diamond cubic Si in Fd-3m, In on Si's site next to interstitial Si, in its lowest form at each charge by hybrid DFT (HSE06) (remark: a charge isn't stable at this strain) → E_f(ε) − E_f(0) for charge state q = 0, biaxial strain ε = -2% in the (001) plane, most favorable orientation 252 meV, E_f(ε) − E_f(0) for charge state q = 0, biaxial strain ε = +2% in the (001) plane, most favorable orientation -362 meV, ΔE_form (+1% strain, uniaxial stress ∥ [110], q = 0, most stable orientation) -109 meV